Computed values

| crystal | symmetry | functional | V/N [Å^3/atom] |
|---|---|---|---|
| MgSn2Br6 | C2/m | rev-vdW-DF2 | 30.7 |
| CaGaAsO | P6_3mc | r2SCAN | 18.9 |